ZrMnPt (P4/nmm); AM05 (remark: not the ground state); density of states within about 0.2 eV of the Fermi level: 1.035 states/eV per atom; spin polarisation near the Fermi level: -17.00 %; largest spin moment on one atom: 3.435 μB
B19 MoIr (Pmma); MS1; formation energy: -0.3 eV per atom